Calculated properties

| Crystal | Case | Method | Remark | Result |
|---|---|---|---|---|
| clean (0001) surface of ruthenium | reaction Ru(EtCp)(dmpd) → C14H19Ru* + H* (by C-H scission; Ru(EtCp)(dmpd) = (2,4-dimethylpentadienyl)(ethylcyclopentadienyl)ruthenium) at a full inhibitor layer of 3-hexyne (bound by hexyne → C6H9* + ½ H2; 3.2 per nm²), less one molecule per cell,, A = 1.57 nm² per cell | optB88-vdW//r2SCAN+rVV10 | not checked against measurements; an unconfirmed saddle | energy of the transition state with respect to the separated reactants 0.82 eV; activation energy Ea referenced to the adsorbed state 1.62 eV; change in transition-state energy due to the inhibitor (inhibited − uninhibited, most favorable site on each) 1.87 eV |
| OH- and NH-terminated β-Si3N4(0001) (6.0 OH/nm², 6.0 NH/nm²) | reaction O-[C4H12NSi]* + Hf(NMe2)4 → O-Hf(NMe2)3* + [C4H12NSi]NMe2 (Hf(NMe2)4 = tetrakis(dimethylamido)hafnium) at a full inhibitor layer of bis(dimethylamino)dimethylsilane (bound by SiMe2(NMe2)2 + H* → SiC4H12N* + C2H7N; 2.0 per nm²), less one molecule per cell,, A = 1.50 nm² per cell | rev-vdW-DF2//r2SCAN+rVV10 | not checked against measurements; a structure isn't fully relaxed; from a constrained structure, not a true saddle; the slab has a lower form; the true top may be higher | energy of the transition state with respect to the separated reactants 0.87 eV; activation energy Ea referenced to the adsorbed state 1.89 eV |
| a-Al2O3 slab with 7.2 surface OH per nm² | reaction [C6H5N]H* + AlMe3 → [C6H5N]AlMe2* + CH4 (AlMe3 = trimethylaluminium) at a full inhibitor layer of aniline (bound by aniline + OH* → C6H6N* + H2O; 4.5 per nm²), less one molecule per cell,, A = 1.11 nm² per cell | optB88-vdW//r2SCAN+rVV10 | not checked against measurements; one patch of a glass that a learned potential made; the slab has a lower form | energy of the transition state with respect to the separated reactants -0.08 eV; activation energy Ea referenced to the adsorbed state 1.00 eV; ΔE_rxn (separated reactants → adsorbed products) -1.33 eV; reaction energy from the separated reactants to the separated products -1.28 eV |
| non-crystalline HfAl2O5 | reaction Al-O + NH3 → Al-NH2 + H-O of one molecule with one Al-O bond, mean value for 3 representative bonds | PBE0-D3(BJ) on r2SCAN+rVV10 geometries | barely checked against measurements; a learned potential made the glass; probably about 0.2 eV too low, to judge by coupled cluster on molecules; the search is unsure in glasses with a metal; at some sites the attacked bond doesn't fully break; at some sites a higher saddle may lie on the way | reaction barrier measured from the free molecule and the empty glass 2.54 eV |
| bare TiN(100) | reaction Ru(chd)(CO)3 → C9H7O3Ru* + H* (by C-H scission, on the surface's metal atoms; Ru(chd)(CO)3 = tricarbonyl(1,3-cyclohexadiene)ruthenium) at a full inhibitor layer of butanethiol (bound by BuSH → C4H9S* + ½ H2; 5.6 per nm²), 1.78 nm² cell | rev-vdW-DF2//r2SCAN+rVV10 | not checked against measurements; from a constrained structure, not a true saddle; the inhibitors move aside, over an unknown barrier; the reference layer relaxed to a lower form | energy of the transition state with respect to the separated reactants 5.32 eV; change in transition-state energy due to the inhibitor (inhibited − uninhibited, most favorable site on each) 5.18 eV |
| clean (111) surface of copper | reaction Ru(EtCp)2 → C14H17Ru* + H* (by C-H scission; Ru(EtCp)2 = bis(ethylcyclopentadienyl)ruthenium) at a full inhibitor layer of 3-hexyne (bound by hexyne → C6H9* + ½ H2; 2.7 per nm²), A = 1.48 nm² per cell | rev-vdW-DF2//r2SCAN+rVV10 | not checked against measurements; an unconfirmed saddle; the inhibitors move aside, over an unknown barrier | energy of the transition state with respect to the separated reactants 1.32 eV; activation energy Ea referenced to the adsorbed state 1.88 eV; change in transition-state energy due to the inhibitor (inhibited − uninhibited, most favorable site on each) 0.98 eV |
| fluorine-terminated (0001) surface of α-quartz SiO2 (9.7 F atoms per nm²) | etch step (*O)SiF3 + HF(g) + HF(g) → *OH + HF(g) + SiF4(g) (HF breaking the last Si-O back bond, with a second HF as the proton's relay; once the site has reacted with 1 HF), simulation cell of 1.44 nm² | HSE06-D3(BJ)//r2SCAN+rVV10 with a CCSD(T) cluster correction | r2SCAN+rVV10 missed its lab check on barriers; a higher saddle may lie on the way; the saddle covers only a later part of the step | energy of the transition state with respect to the infinitely separated reactants 1.07 eV |
| a-TiO2 slab with 4.1 surface OH per nm² | reaction O-H* + Ru(PhEt)(Et-chd) → O-Ru(PhEt)(Et-chd·H)* (Ru(PhEt)(Et-chd) = (1-ethyl-1,4-cyclohexadiene)(ethylbenzene)ruthenium), A = 1.46 nm² per cell | optB88-vdW//r2SCAN+rVV10 | r2SCAN+rVV10 missed its lab check on barriers; a higher saddle may lie on the way; a lower path may exist; one patch of a glass that a learned potential made; the saddle covers only part of the step | energy of the transition state with respect to the separated reactants -0.96 eV |